Calculated properties

HISS gives interstitial O near the interfaces of the Si(110)/SiO2/HfO2 stack (1.6 Å into the amorphous HfO2 from interface 3, the second interface of SiO2 with HfO2, bonded to 2 Hf + 1 O at charge 0, bonded to 3 Hf at charge -2, Fermi level at the VBM of Si, against O2 molecules) (remark: one site in one model; its depth differs with its charge; not checked against measurements) a formation energy (charge -1) of 1.36 eV.